Task: estimate the r2SCAN+rVV10 shifted to the HSE06 gap result for monoclinic Br4CeCl2Rb2 in C2/m, monoclinic.
Answer: calculated absorption threshold measured from the band-gap energy 0.23 eV, threshold energy for direct absorption of 10 per micrometer 2.90 eV, direct absorption coefficient at 589 nm 0.00 per μm and ideal solar cell efficiency η (thickness L = 0.5 μm, direct absorption) 6.2 %

Q: What does r2SCAN+U give for rhombohedral Cs3La3O8Pu in R-3m, rhombohedral?
A: The formation energy per atom is -3.0 eV per atom.